Simulation summary

Formula; Case; Functional; Remark; Result
Pca2₁ Hf0.5Zr0.5O2 with 6.25% Ge on the cation sites; -1% biaxial strain relative to the polar phase's (001) plane, lowest-energy orientation for this phase, one Hf15Zr15Ge2O64 SQS cell; r²SCAN+rVV10; -; "mean atomic charge of Ge from Bader analysis 2.52 e; mean atomic charge of Hf from Bader analysis 2.73 e; mean atomic charge of Zr from Bader analysis 2.69 e; mean atomic charge of O from Bader analysis -1.35 e"
Ge-doped m-ZrO2 (P21/c), 6.25 cat% Ge; -2% biaxial strain relative to the polar phase's (111) plane, lowest-energy orientation for this phase, one Zr30Ge2O64 SQS cell; r²SCAN+rVV10; the monoclinic phase is strongly distorted; "mean atomic charge of Ge from Bader analysis 2.53 e; mean atomic charge of Zr from Bader analysis 2.69 e; mean atomic charge of O from Bader analysis -1.34 e"
tetragonal polymorph of ZrO2 (P42/nmc) with germanium replacing 9.38% of the host cations; no applied stress, one SQS realization with cell contents Zr29Ge3O64; r²SCAN+rVV10; -; "mean atomic charge of Ge from Bader analysis 2.49 e; mean atomic charge of Zr from Bader analysis 2.70 e; mean atomic charge of O from Bader analysis -1.34 e"